Within PET-OMat-S (machine-learned potential), monoclinic C$_{2}$SiTi (Cm) (+2.4% (001) biaxial strain) is found to have a strain energy per atom of 13.24 meV/atom and a half-trace of the in-plane stress tensor (compression negative) of 7.247 GPa.
Within r2SCAN, trigonal HgSTe$_{2}$Zn$_{2}$ (P3m1) is found to have a ΔH$_{f}$ of -0.42 eV per atom.
Within MACE-MPA-0 (machine-learned potential), monoclinic HgMgO$_{4}$Zn$_{2}$ (Pm) (remark: without LO-TO splitting) is found to have a maximum zone-center phonon frequency (no LO-TO splitting) of 506 cm^-1.
orthorhombic FeNi$_{2}$Pt (Pmmm) was studied in LAK (remark: not the ground state), where its density of states N(E) averaged over approximately E$_{F}$ ± 0.4 eV equals 0.966 states/eV per atom and its max. atomic spin moment m$_{s}$ equals 3.312 μ_B.